1. hydroxylated α-cristobalite SiO$_2$(101) (single silanols, 4.9 OH/nm²), band of the symmetric Si-O stretch of O bonded to two Si (mixed with the Si-C stretch of CH2 bonded to C and Si; skeletal bend at Si bonded to C and three O; one mode per cell) at the reacting site after the step O-H* + Si(nPr)(OMe)3 → O-Si(nPr)(OMe)2* + MeOH, computational cell 1.6 nm² in area: r2SCAN+rVV10 (remark: the product may have lower forms; less sure, as it couples to atoms that were held) share of the assigned vibration in the band 33 %